Ti2SiSb3 [P-4m2], substitutional Cd on the Sb site (9-fold site), substitution level 1/12 by rMS-RPBEl (remark: doubtful: it includes the strain energy of another functional's geometry) → substitution energy E_sub 1.2 eV
VPdS2 [P-6m2] by OFR2 → DOS near E_F (about ±0.4 eV) 0.620 states/eV per atom
FrK2As [Fm-3m], (110) slab, 5.9 Å thick film by HSE06 (remark: doubtful: it includes the strain energy of another functional's geometry) → surface energy σ 0.1 J/m²
ScGaAl [P-6m2], substitutional Cd on the Ga site, substitution level 1/12 by r2SCAN+SOC (remark: doubtful: it includes the strain energy of another functional's geometry) → substitution energy E_sub 0.7 eV
La2Zn3Ga4Sn [C222] by GAM → DOS near E_F (about ±0.4 eV) 0.425 states/eV per atom
Cs2Tl3Br5 [C2/m] by r2SCAN (remark: doubtful) → reciprocal of the direction-averaged inverse hole effective mass 1.390 m_0
ScTi4Ir5 [P4/mmm] by PET-OMAD-S (machine-learned potential) → shear modulus (VRH average) 80.23 GPa, Hill-averaged Young's modulus 213.2 GPa, elastic stiffness constant C11 343.5 GPa, elastic stiffness constant C12 109.0 GPa, elastic stiffness constant C13 165.8 GPa, elastic stiffness constant C33 296.3 GPa
Hf4Mn2FeCo5 [C2/m] by PBEsol+DMFT → maximum dynamically screened moment of a d shell in the paramagnetic state 1.517 μB, max. instantaneous d moment 2.437 μB, quasiparticle mass enhancement 1/Z 2.080
Hf4ZrS5Se5 [Cm], substitutional As on the Se site (site 5 of 5), substitution level 1/10 by r2SCAN+D3(BJ) → calculated largest spacing between adjacent energy levels near the Fermi level 0.667 eV, calculated energy gap between occupied and unoccupied states 0.000 eV
CdZn7Se2Te6 [Pmm2] by MS-B86bl → calculated largest spacing between adjacent energy levels near the Fermi level 1.131 eV, calculated energy gap between occupied and unoccupied states 1.131 eV
MgLa2MoO6 [R-3], neutral La vacancy, 30-atom host supercell by r2SCAN → average displacement of first-nearest-neighbor atoms away from the defect site 0.208 Å, maximum host-atom displacement 0.231 Å
PuH3 [P-3m1] by LDA → DOS near E_F (about ±0.4 eV) 1.298 states/eV per atom, maximum atom-resolved spin moment 3.854 μB